formula; case; functional; remark; initial-state O 1s binding-energy shift (relative to its element's mean in the defect-free film) [eV]; initial-state O 1s binding-energy shift (relative to the same atom without the defect) [eV]
amorphous In-Ga-Zn-O (In:Ga:Zn = 4:1:1); "O atom (bonded to 3 In and 1 Ga; 3.68 Å from the defect) at an O vacancy holding two H (charge 0; as two H on metals; the missing O was bonded to 2 In, 1 Ga and 1 Zn; nearest metals Ga at 2.0 Å, In at 2.4 Å, Zn at 2.4 Å, In at 2.5 Å and In at 3.2 Å)"; DFT (r2SCAN); "not checked against measurements; a learned potential made the glass; with the core hole its sign may differ"; 0.00; -0.04